r2SCAN gives monoclinic Co3Sn3Si [Cm] a density of 8.011 g cm⁻³, a ⟨dNN⟩ of 2.397 Å, a unit cell dimension a of 12.18 Å, a unit-cell edge length b of 3.798 Å, a cell length c of 5.385 Å and a conventional unit cell angle β of 111.0 deg. PBE gives tetragonal TiS (titanium(II) sulfide) [P4/nmm] a density of 3.957 g cm⁻³, a ⟨dNN⟩ of 2.469 Å, a unit cell dimension a of 3.308 Å and an average of the 6 shortest interatomic distances from the Ti site of 2.552 Å. Measurements on TiS (P63/mmc) find a density of 4.46 g/cm³. PBEsol gives orthorhombic Ru3Cu [Pmm2] a density of 11.73 g cm⁻³, a ⟨dNN⟩ of 2.574 Å, a unit cell dimension a of 2.688 Å, a unit-cell edge length b of 4.206 Å, a cell length c of 4.591 Å and an average of the 12 shortest interatomic distances from the Cu site of 2.632 Å. PBEsol predicts that Lu2Pb2O7 [C2/m] has a density of 7.995 g cm⁻³, a ⟨dNN⟩ of 2.082 Å, a unit cell dimension a of 6.939 Å, a unit-cell edge length b of 9.613 Å, a cell length c of 5.586 Å and a conventional unit cell angle β of 102.4 deg. PBEsol gives HfVS4 [P21/m] a density of 5.675 g cm⁻³, a ⟨dNN⟩ of 2.435 Å, a unit cell dimension a of 6.750 Å, a unit-cell edge length b of 3.553 Å, a cell length c of 9.069 Å and a conventional unit cell angle β of 105.8 deg. PBE predicts that orthorhombic PrLaAl2Si2 [Imm2] has a density of 4.815 g cm⁻³, a ⟨dNN⟩ of 2.715 Å, a unit cell dimension a of 4.275 Å, a unit-cell edge length b of 4.277 Å, a cell length c of 14.71 Å and an average of the 12 shortest interatomic distances from the Pr site of 3.256 Å. PBEsol gives orthorhombic In3BAs3Bi [Amm2] a density of 7.012 g cm⁻³, a ⟨dNN⟩ of 2.487 Å, a unit cell dimension a of 3.259 Å, a unit-cell edge length b of 9.478 Å, a cell length c of 12.10 Å and an average of the 4 shortest interatomic distances from the B site of 2.071 Å. LDA predicts that ZnSc2TiO6 [R3] has a density of 4.664 g cm⁻³, a ⟨dNN⟩ of 1.946 Å, a unit cell dimension a of 5.165 Å, a cell length c of 13.83 Å and an average of the 6 shortest interatomic distances from the Zn site of 2.141 Å.